Calculated properties

## bare Ag(111) surface, surface Ag atom (bonded to 9 Ag, and to Mo of the adsorbate; 0.1 Å below the adsorbate-free surface's top heavy atom) beside the adsorbed product of the step MoO2Cl2 → MoO2Cl* + Cl*, surface coverage 0.87 nm⁻²
r2SCAN ΔSCF on r2SCAN+rVV10 geometries results
remark: its lab check passed, but had no case like this; the product may have lower forms
Ag 3d5/2 binding energy (referenced to the Fermi level, calibrated to one measured line): 368.36 eV
ΔBE(Ag 3d5/2) vs. the substrate peak: 0.04 eV
initial-state contribution to the substrate-referenced silver 3d5/2 binding-energy shift: 0.19 eV
relaxation contribution to the Ag 3d5/2 chemical shift with respect to the substrate peak: -0.15 eV